DFT results

indium gallium oxide (amorphous, 1 In per 5 Ga), O atom (bonded to 3 Ga; 2.95 Å from the defect) at an O vacancy holding two H (charge 0; as two H on metals; the missing O was bonded to 3 Ga; nearest metals Ga at 2.0 Å, Ga at 2.0 Å, Ga at 2.5 Å, Ga at 3.2 Å and Ga at 3.6 Å) by r2SCAN (remark: such values missed their lab check; a learned potential made the glass) -> ¹⁷O quadrupole coupling C_Q (eQV_zz/h) 4.60 MHz, asymmetry parameter of the nuclear quadrupole interaction 0.75
gas-phase oxidative addition (OA) step [Rh(acac)(CO)] + SiH<sub>4</sub> → [RhH(SiH<sub>3</sub>)(acac)(CO)], acac: acetylacetonate by collision theory for hard spheres 5 Å across (remark: not checked against measurements; no saddle was found, and the real rate may be far lower; may be far slower at low pressure) -> upper bound on log10(k<sub>∞</sub>/cm³ molecule⁻¹ s⁻¹) at 100 °C -9.4, upper bound on log10(k<sub>∞</sub>/cm³ molecule⁻¹ s⁻¹) at 200 °C -9.3, upper bound on log10(k<sub>∞</sub>/cm³ molecule⁻¹ s⁻¹) at 300 °C -9.3, upper bound on log10(k<sub>∞</sub>/cm³ molecule⁻¹ s⁻¹) at 400 °C -9.3
gaseous AsOBr2, name: dibromooxoarsenic by ωB97M-V//ωB97X-D3(BJ) (remark: not checked against measurements; spin-contaminated) -> vertical IE 10.15 eV
polar orthorhombic (Pca21) ZrO<sub>2</sub> with B on 12.5% of the cation sites and compensating vacancies on 3.12% of the O sites, zero stress, one Zr<sub>28</sub>B<sub>4</sub>O<sub>62</sub> SQS supercell, coherent switching path through the t-phase by r2SCAN+rVV10 (remark: the polar phase is strongly distorted; the tetragonal structure is distorted) -> average anion displacement relative to the cations 0.440 Å, effective charge per anion over the polarization reversal path -1.96 e
GaAs (gallium monoarsenide) (#216), ordered alloy formed by replacing 1 out of every 8 Ga atoms with Al, cell formula Ga<sub>7</sub>AlAs<sub>8</sub>, SG F-43m, charge 0, tensile axis [111], other σ<sub>ij</sub> = 0 by HSE06 on r2SCAN geometries (remark: on a coarse k-mesh that may miss the band edges) -> E<sub>LUMO</sub> − E<sub>HOMO</sub> at the r²SCAN σ<sub>max</sub> (0 in case of carrier doping by the impurity) 0.24 eV
a-Si<sub>3</sub>N<sub>4</sub> with 4.3 NH<sub>2</sub>/nm² and 4.3 NH/nm², reaction N-H* + Ru(EtCp)2 → N-Ru(EtCp)* + EtCpH (Ru(EtCp)2 = bis(ethylcyclopentadienyl)ruthenium) at a full inhibitor layer of methanesulfonic acid (bound by MeSO3H + NH2* → CH3SO3* + NH3; 3.4 per nm²), less one molecule per cell,, surface cell area 1.16 nm² by r2SCAN+rVV10 (remark: not checked against measurements; a spectator ligand has slipped on or left its metal; an unconfirmed saddle; its edge-sharing tetrahedra may be unusually reactive; one patch of a glass that a learned potential made; the slab has a lower form) -> apparent activation energy relative to the separated reactants 2.52 eV, activation barrier from the adsorbed state 3.40 eV, change in transition-state energy on inhibition, inhibited minus uninhibited, most favourable site on each surface 0.90 eV
the aqueous cleavage of the Si-Ge bond of Si(GeH3)(OH)2-GeH3 (a cluster model of SiGe) by HO2⁻ (keeping its O-O bond), 3 further explicit waters, etchant at 1 mol/L, associative path by PBE0-D3(BJ)/SMD//B3LYP-D4 (remark: this method missed its lab check; ωB97M-V's barriers for Ge and SiGe are far above those from measured etch rates) -> Gibbs free energy of activation ΔG‡ at 25 °C for the greatest climb from the reactants or any previously reached minimum 45.7 kJ/mol, decadic logarithm of the Eyring–Polanyi rate per bond in s⁻¹ at 25 °C with etchant at 1 mol dm⁻³ 4.8
polar orthorhombic (Pca21) ZrO2 with Y on 6.25% of the cation sites and Ta on 6.25% of the cation sites, clamped to the polar phase's (001) plane at 0% biaxial strain, in its own lowest orientation, one quasi-random Zr28Y2Ta2O64 cell by r2SCAN (remark: not checked against measurements) -> shortest axis of the pseudocubic unit cell 5.080 Å, second-longest pseudocubic lattice parameter 5.106 Å, long-axis lattice parameter of the pseudocubic cell 5.290 Å
alpha-aluminum(III) oxide, hydrogen interstitial neighboring a substitutional nitrogen impurity at the oxygen site, charge 0, atom: Al with 5 O at 1.85 to 2.02 Å and 1 N at 1.88 Å, 1.9 Å from the defect by PBEsol ΔSCF on r2SCAN geometries (remark: such values missed their lab check, which had only other elements) -> E<sub>B</sub>(Al 2p) − E<sub>B</sub>(Al 2p, perfect crystal) -0.38 eV
clean Au(111) single-crystal surface, ordered monolayer of the phosphonic acid C6H7O3P (R-PO(OH)2 → RPO3H* + ½ H2, R = phenyl), grafting density 4.58 molecules/nm², 2 per simulation cell by rev-vdW-DF2 (remark: this kind of calculation missed its lab check; without the herringbone reconstruction) -> coating thickness t (highest atom of the surface before coating to highest atom of the monolayer, H ignored) 7.3 Å
B-O bond-breaking step in the etching of borosilicate glass by aqueous HF + H<sub>3</sub>O⁺ (cluster model BF<sub>2</sub>-OSi(OH)<sub>3</sub>), reactants plus 3 explicit H2O, preformed etchant complex conc. 1 M, associative mechanism by r2SCAN-D4/SMD//B3LYP-D4 (remark: this method missed its lab check) -> complexation free energy at 25 °C (reactant complex minus separated reactants) 19.0 kJ/mol, first transition-state free energy with respect to infinitely separated reactants (boron–fluorine bond formation and hydrogen transfer, 25 °C) 21.3 kJ/mol, Gibbs free energy at 25 °C of adduct intermediate Int1 referenced to the infinitely separated reactants -26.4 kJ/mol, Gibbs energy ΔG of transition state 2 (transfer of hydrogen) relative to the infinitely separated reactants at 25 °C -23.0 kJ/mol, G(INT2, adduct) − G(separated reactants) at 25 °C -20.8 kJ/mol, G(product complex) − G(separated reactants) at 25 °C -23.2 kJ/mol
AlN (wurtzite), Zn content 8.33% and Hf content 8.33% of cation sites, (0001) thin film under 0% biaxial strain, one quasirandom Al<sub>40</sub>Zn<sub>4</sub>Hf<sub>4</sub>N<sub>48</sub> supercell, monodomain state by r2SCAN+rVV10 (remark: this method missed its lab check) -> effective thin-film piezoelectric coefficient d<sub>33</sub>,f (substrate-clamped, along the surface normal) 5.43 pm/V
HfO<sub>2</sub> in the polar orthorhombic Pca2_1 structure with La replacing 6.25% and Si replacing 3.12% of the cations, charge-balanced by vacancies on 1.56% of the O sites, zero stress, single Hf<sub>29</sub>La<sub>2</sub>SiO<sub>63</sub> SQS, single domain, axis 1 ∥ long axis, axis 3 ∥ P (fluorite reference) by r2SCAN (remark: not checked against measurements; a more distorted form of the stress-free polar phase is lower) -> second-order elastic constant C11 314 GPa, second-order elastic constant C22 375 GPa, second-order elastic constant C33 378 GPa, second-order elastic constant C23 132 GPa, second-order elastic constant C13 110 GPa, second-order elastic constant C12 128 GPa
gas-phase dissociative electron attachment e⁻ + Hdmamp → CH2NMe2 + (CH3)2COH⁻, parent molecule: 1-dimethylamino-2-methyl-2-propanol by r2SCAN-D4//ωB97X-D3(BJ) (remark: not checked against measurements) -> thermochemical threshold E<sub>th</sub>(0 K) 3.01 eV
an isolated pair of neutral B and K atoms, lowest electronic state found, relative to the separate atoms by scalar-relativistic ωB97M-V (remark: not checked against measurements) -> interatomic potential at 0.07 Å 12163.4 eV, interatomic potential at 0.1 Å 7206.5 eV, interatomic potential at 0.125 Å 5080.1 eV, interatomic potential at 0.15 Å 3773.1 eV, interatomic potential at 0.2 Å 2289.8 eV, interatomic potential at 0.25 Å 1481.6 eV
initially clean TiN(100) after adsorption of 11.2 Cl atoms per nm², reaction HCl(g) → Cl(surface) + 1/2 H2(g), 0.71 nm² supercell by RPBE//r2SCAN+rVV10 (remark: not checked against measurements; a rebuilt layer, which a real surface needn't reach) -> mean energy change of the reaction on going from zero to this coverage -0.47 eV